Simulation summary

MoCl5(ads) → MoCl4(ads) + Cl(ads) on Mo(321) at a Cl precoverage of 7.2 nm⁻², 1.11 nm² cell by rev-vdW-DF2 (remark: this method missed its lab check on clean surfaces' barriers; the layer rearranges into a higher form than its reference, and a lower one may exist; the barrier may be too high, as the path starts above the reactants' lowest state; no saddle was found on the path) -> forward barrier on the proposed reaction coordinate, measured from the adsorbed reactant 0.27 eV
zinc monoxide, Cu substitutional on Zn paired with a Sn substitutional on Zn, charge +2, spin 1/2, about C1 symmetry, nucleus: Zn with 4 O at 1.93 to 2.06 Å, 3.32 Å from the atom with the most spin by PBEsol on HSE06 geometries -> CQ(⁶⁷Zn) 19.0 MHz, N↑ − N↓ in the atom's Voronoi cell 0.004 electrons
the reactant complex of the gas-phase protolysis YCl3 + HN(CH3)2 → Y(N(CH3)2)Cl2 + HCl, singlet by ωB97X-D3(BJ) -> interatomic distance R(Y-Cl) for the bond cleaved during the reaction 2.46 Å, Mayer bond order (MBO) of the Y–Cl bond cleaved during the reaction 0.96, interatomic distance R(H-N) for the bond cleaved during the reaction 1.02 Å, Mayer bond order (MBO) of the H–N bond cleaved during the reaction 0.95, separation of the yttrium and nitrogen atoms between which the reaction forms a bond 2.39 Å, MBO(Y–N) for the bond formed during the reaction 0.40
I41/amd TiO2 (anatase) as a freestanding (101) slab 6 cation layers thick, 2×1 cell, bare, doped with 2 La for Ti and 1 O vacancy per 39 Å² cell, dopants in the second cation layer by r²SCAN+rVV10 (remark: not checked against measurements) -> effective coordination number averaged over La sites 5.9, ⟨d_bond⟩ of La 2.429 Å, average q_Bader(La) 2.23 e, shortest La–La distance 3.94 Å, nearest oxygen vacancy–lanthanum distance 2.18 Å, change in bond vectors far from the dopant atoms (mean) 0.04 Å
nickel monosilicide (Pnma, #62), freestanding 1.11 nm thick membrane with (001) surface orientation, made, 16 atomic layers, both faces Si-terminated and cut 0.59 Å above the next Ni layer, with 5.9 H atoms/nm² adsorbed in an ordered layer on the top face by PBEsol on rescaled r²SCAN geometries (remark: this method missed its lab check on elements' work functions) -> work function Φ averaged over both faces 4.64 eV
solid Rh(C6H8)(C5H4Me) (C6H8 has SMILES C1=CCCC=C1), molecular crystal, space group P21/c, 4 formula units per primitive cell, hypothetical packing copied from the Ir analogue by rev-vdW-DF2 (remark: this method missed its lab check on differences between like compounds) -> zero-point energy difference (gas − solid) -4.1 kJ/mol
the gas-phase dissociative electron attachment e⁻ + Sc(NMe2)2(OH) → Sc(NMe2)(OH) + NMe2⁻ by r²SCAN-D4//ωB97X-D3(BJ) (remark: not checked against measurements) -> reaction threshold energy from thermochemistry at 0 K 3.11 eV
a-InGaZnO (In:Ga:Zn = 4:1:1), Zn atom (bonded to 4 O; 2.71 Å from the defect) at interstitial H (charge +1; as a hydroxyl; nearest metals In at 2.7 Å, Zn at 2.7 Å, Zn at 2.8 Å, In at 2.8 Å and In at 2.9 Å) by LAK on r²SCAN geometries (remark: such values missed their lab check; a learned potential made the glass) -> electric quadrupole interaction constant C_Q(⁶⁷Zn) -27.0 MHz